{"formula": "low-density a-InGaZnO4 model with ρ = 4.75 g·cm⁻³", "case": "O atom (neighbours In at 2.05 Å (which has 4 O), In at 2.08 Å (5 O), In at 2.12 Å (6 O)), defect-free, quenched sample 8, 1 eV broadening, energy scale calibrated to ZnO's measured peak", "xc": "r2SCAN with a full core hole", "remark": "such values missed their lab check; a learned potential made the glass", "O K-edge absorption threshold (taken at a cross-section of 0.25 Mb) [eV]": 531.15, "O K-edge XAS centroid (528–548 eV) [eV]": 538.22, "O K-edge XAS peak position (1st of 4 peaks) [eV]": 533.6, "position of the 2nd of 4 oxygen K-edge absorption peaks [eV]": 536.0, "energy of the 3rd of 4 absorption maxima at the oxygen K edge [eV]": 540.6, "energy position of peak 4 of 4 in the O K-edge X-ray absorption near-edge structure [eV]": 542.6}
{"formula": "amorphous In-Ga-Zn oxide (In:Ga:Zn = 2:1:3)", "case": "O atom (neighbours Ga at 1.84 Å (which has 4 O), Zn at 2.00 Å (5 O), Zn at 2.05 Å (4 O), Ga at 2.14 Å (5 O)), defect-free, quenched sample 7, 1 eV broadening, energy scale calibrated to ZnO's measured peak", "xc": "LAK with a full core hole on r2SCAN geometries", "remark": "such values missed their lab check; a learned potential made the glass", "O K-edge absorption threshold (taken at a cross-section of 0.25 Mb) [eV]": 531.70, "O K-edge XAS centroid (528–548 eV) [eV]": 538.76, "O K-edge XAS peak position (1st of 2 peaks) [eV]": 533.3, "position of the 2nd of 2 oxygen K-edge absorption peaks [eV]": 538.4}
{"formula": "In-Ga-O in the amorphous phase (In:Ga at. ratio 1:2)", "case": "O atom (neighbours Ga at 1.81 Å (which has 4 O), Ga at 1.87 Å (6 O), Ga at 1.93 Å (5 O)), defect-free, quenched sample 2, 1 eV broadening, energy scale calibrated to ZnO's measured peak", "xc": "LAK with a full core hole on r2SCAN geometries", "remark": "such values missed their lab check; a learned potential made the glass", "O K-edge absorption threshold (taken at a cross-section of 0.25 Mb) [eV]": 533.01, "O K-edge XAS centroid (528–548 eV) [eV]": 539.18, "O K-edge XAS peak position (1st of 2 peaks) [eV]": 535.5, "position of the 2nd of 2 oxygen K-edge absorption peaks [eV]": 543.5}
{"formula": "amorphous oxide with a metal composition of In:Ga:Zn = 3:2:1", "case": "O atom (neighbours Ga at 1.88 Å (which has 4 O), Ga at 2.02 Å (5 O), In at 2.28 Å (6 O), In at 2.49 Å (6 O)), defect-free, quenched sample 3, 1 eV broadening, energy scale calibrated to ZnO's measured peak", "xc": "r2SCAN with half a core hole", "remark": "such values missed their lab check; a learned potential made the glass", "O K-edge absorption threshold (taken at a cross-section of 0.25 Mb) [eV]": 532.11, "O K-edge XAS centroid (528–548 eV) [eV]": 538.34, "O K-edge XAS peak position (1st of 4 peaks) [eV]": 534.2, "position of the 2nd of 4 oxygen K-edge absorption peaks [eV]": 535.9, "energy of the 3rd of 4 absorption maxima at the oxygen K edge [eV]": 538.2, "energy position of peak 4 of 4 in the O K-edge X-ray absorption near-edge structure [eV]": 540.3}